Computed values

Task: estimate the SevenNet-l3i5 (machine-learned potential) result for WGeSi (I4mm, #107).
Answer: c44 108.8 GPa, VRH Poisson's ratio 0.309, longitudinal wave speed cL in a polycrystal 5.605 km/s, polycrystalline shear wave velocity 2.944 km/s and elastic Debye temperature θD 402.0 K